{"compound": "SrAc2Si2O8", "space_group": "R-3m", "method": "r²SCAN+rVV10", "ρ [g/cc]": 6.89, "cohesive energy [eV/atom]": 6.74}
{"compound": "3R-copper aluminum oxide", "method": "r²SCAN+U", "ρ [g/cc]": 5.12, "E_hull (compound itself excluded from the hull) [meV per atom]": -43, "expt.": "density = 5.06 g/cm³ (delafossite)"}